DFT results

Task: estimate the r2SCAN+rVV10 result for the etch step (*Si)GeHCl2 + HF(g) → *SiH + GeHCl2F(g) (HF breaking the last Ge-Si back bond) on H-covered Si(111) with one adatom bound to each topmost Si (1.15 nm² cell) (remark: not checked against measurements).
Answer: adsorption energy before reaction (negative if bound) -0.29 eV, reaction energy (from the separated reactants to the separated products) 0.04 eV, reaction energy (from the separated reactants to the adsorbed products, before desorption) -0.22 eV and desorption energy of the gaseous product 0.25 eV